DFT results

Ca5Ir2Zn5 (space group C2/m); r²SCAN; theoretical electronic band gap Eg with SOC included 0.00 eV
TaOSe (space group P21/c); r2SCAN+rVV10; in-plane electron effective mass 0.35 m₀; me* (DOS) 0.52 m₀; effective density of states in the conduction band at 300 K 9.3e+18 cm^-3; energy separation to the next conduction band 1.32 eV; hole eff. mass 1.3 m₀; in-plane hole mass 1.0 m₀
CsRb2Np3S8 (space group R3m); r2SCAN+rVV10; nearest-neighbour Np–S distance 2.64 Å; nearest-neighbour Rb–S distance 3.17 Å; nearest-neighbour Cs–S distance 3.25 Å
SrTa2Nb2O6 (space group P4/mmm); r²SCAN; DOS at EF with SOC 0.17 per eV per atom
RbNa2Tl3I6 (space group C2/m); r2SCAN+rVV10; theoretical min. direct gap (incl. SOC) 2.79 eV
Ti5IrGa2 (space group I4/mmm); r²SCAN; shear modulus 68.8 GPa; modulus of elasticity 179 GPa; Poisson ratio 0.30; crystallographic density Dx 7.66 g cm⁻³; B 149 GPa; AU 0.55
Hg2CdS3 (space group Cmc21); r2SCAN+rVV10; shear modulus 14.1 GPa; modulus of elasticity 39.3 GPa; Poisson ratio 0.39; crystallographic density Dx 6.64 g cm⁻³; B 61.9 GPa; AU 0.28
YMgSb (space group I4/mmm); r2SCAN+rVV10; elastic stiffness constant C11 111 GPa; elastic stiffness constant C12 59.0 GPa; elastic stiffness constant C13 31.2 GPa; elastic stiffness constant C33 140 GPa; elastic stiffness constant C44 30.9 GPa; elastic stiffness constant C66 70.2 GPa
Sc4Zr2Sn3N3 (space group C2/c); HSE; theoretical band-gap energy 0.00 eV
Hf3NiRh2Ga2Al (space group Amm2); r²SCAN; Hf 5d orbital occupancy per atom 2.9; occupied Hf 5d band centre relative to EF -2.68 eV; Ni 3d orbital occupancy per atom 8.9; occupied Ni 3d band centre relative to EF -2.13 eV; Rh 4d orbital occupancy per atom 8.3; occupied Rh 4d band centre relative to EF -3.15 eV
Li6CaCl8 (space group Fm-3m); r²SCAN; average volume per atom 19.0 A^3/atom
Fe2GaAl (space group I4/mmm); r²SCAN (remark: elastically unstable); crystallographic density Dx 6.73 g cm⁻³
LaAgTeSe (space group P21/c); r2SCAN+rVV10; shear modulus 25.2 GPa; modulus of elasticity 66.1 GPa; Poisson ratio 0.31; crystallographic density Dx 7.09 g cm⁻³; B 56.7 GPa; AU 0.55
RbFeTaSe3 (space group P21/m); r²SCAN; formation enthalpy -0.95 eV atom⁻¹
Mg5Ge2Bi2 (space group Cmce); r²SCAN; zz component of the Ge electric-field-gradient tensor in its principal axis system 9.98 ×10²¹ V/m²; electric field gradient asymmetry η at the germanium nucleus 0.04; Ge quadrupolar coupling magnitude 47.3 MHz; highest NQR transition frequency for Ge 7.88 MHz; zz component of the Bi electric-field-gradient tensor in its principal axis system 55.8 ×10²¹ V/m²; electric field gradient asymmetry η at the bismuth nucleus 0.11
Sc4Ti2Ge3C3 (space group C2/c); r²SCAN; occupied Ge 4p band centre relative to EF -2.66 eV; C 2p orbital occupancy per atom 3.4; occupied C 2p band centre relative to EF -2.67 eV
C19H13CoNO5 (space group C2/c); r2SCAN+rVV10; m*h,b 19 m₀; hole mass along the a-axis 40 m₀
MgPd2Ga5 (space group Immm); r²SCAN; unscreened plasma frequency 5.75 eV; square root of the mean-square Fermi velocity 8.36 ×10⁵ m/s; λ × ρ0 13.0 ×10⁻¹⁶ Ω m²; smallest principal plasma frequency 4.86 eV; ωp,max 6.33 eV; ρ0λ along the best axis 10.9 ×10⁻¹⁶ Ω m²
ThS2Br2 (space group P-1); r2SCAN+rVV10; hole mass along an axis tilted 13° from [1−11] 2.3 m₀; hole mass along an axis tilted 19° from [11−1] 6.8 m₀; hole mass along an axis tilted 10° from [1−1−1] 14 m₀
Ru3AlGe2 (space group P4/mmm); r²SCAN; imaginary part of the interband dielectric function at 3 eV 16; imaginary part of the interband dielectric function at 5 eV 7.0
MgAg2Ga6 (space group P21/c); r²SCAN; nearest-neighbour Ag–Ga distance 2.65 Å; nearest-neighbour Ga–Ga distance 2.66 Å; nearest-neighbour Mg–Ga distance 2.92 Å
BaCa3Al8 (space group R3m); r²SCAN; mean Bader basin volume V_Bader of Ba 25.7 Å^3; mean Bader basin volume V_Bader of Ca 14.9 Å^3; mean Bader basin volume V_Bader of Al 24.7 Å^3
Er5S7 (space group C2/m); r²SCAN; nearest-neighbour Er–S distance 2.64 Å
Pd2ZrSn (space group P63/mmc); r²SCAN; volume-normalized absorption cross section of a small nanosphere in water (400–700 nm) 10 μm²/μm³; volume-normalized absorption cross section of a small nanosphere in water (700–1350 nm) 7.4 μm²/μm³